First-principles data

* Eu2O2Te (I4/mmm): r²SCAN imaginary part of the interband dielectric function at 0.5 eV 28, imaginary part of the interband dielectric function at 0.75 eV 8.8, imaginary part of the interband dielectric function at 1 eV 3.3, imaginary part of the interband dielectric function at 1.25 eV 1.5, imaginary part of the interband dielectric function at 1.5 eV 1.5, imaginary part of the interband dielectric function at 2 eV 0.29